a free-standing (110) film of 8 cation layers cut from tetragonal (P42/nmc) ZrO2, indexed on a 3.6 × 3.6 × 5.2 Å cell, with 2 H2O taken up on each face per 26 Å² cell by r²SCAN+rVV10 (remark: not checked against measurements; sensitive to the arrangement of H; the k-mesh can miss a band edge) => electron affinity (from the bulk band edge, mean of both faces) 1.50 eV